According to DFT-PBEsol, SiC3 (space group P-4m2, no. 115) (remark: without LO-TO splitting) has a highest optical phonon frequency at Γ of 1055 cm-1.
At the DFT-PBEsol level, CrTi2Hf2C5 (space group R-3m, no. 166) shows a V/N of 10.4 Å3/atom.
According to rev-vdW-DF2, BiZnPbCl (space group P-6m2, no. 187) (+2% biaxial strain in the (0001) plane, other dimensions held) has an average nearest-neighbor distance ⟨d_NN⟩ of 2.877 Å, a shortest Zn nearest-neighbour distance of 2.338 Å and a distance from Zn to its farthest first-shell neighbor of 2.465 Å.
At the PET-OMat-S (machine-learned potential) level, GeTiO4 (space group P63) shows a V/N of 22.1 Å3/atom.
According to DFT-PBEsol, Al6Sb5As (space group Pm, no. 6) (+3% uniaxial strain along [100]) has an effective mass of electrons of 0.11 m_e.
According to DFT-PBE, MnVB4 (space group Pmmm, no. 47) (+2.4% biaxial strain in the (100) plane, other dimensions held) has a magnetization M of 0.30 μB/atom.
At the DFT (LDA) level, Cu5AgCl6 (space group P3m1, no. 156) (-0.75% uniaxial strain along [11-20]) shows an energy relative to the unstrained structure of 0.110 meV per atom and an applied uniaxial stress (σ > 0 for tension) of -0.201 GPa.
According to PBE0@PBE, SnGeSi2O8 (space group Immm) (-2% uniaxial strain along [100]) has a calculated minimum direct band gap of 5.421 eV.